Calculated properties

crystal & symmetry & method & remark & formation energy [eV/atom] \\
\hline
Zn2PdY3 & P4/mmm & DFT-PBEsol & - & -0.54 \\
Sn4AuSb & R-3m & DFT-r2SCAN & - & 0.07 \\
ZnSr2H6 & P-3m1 & RPA@r2SCAN & doubtful: it includes the strain energy of another functional's geometry & -0.40 \\
HfCuGa & P-62m & OFR2 & - & -0.42 \\